## Ta3WS7Se (Cm, #8), nitrogen incorporated on the sulfur sublattice (N_S) (site 6 of 7), on 1 of 21 sublattice sites
r2SCAN results
remark: doubtful: it includes the strain energy of another functional's geometry
ΔE_sub: 1.30 eV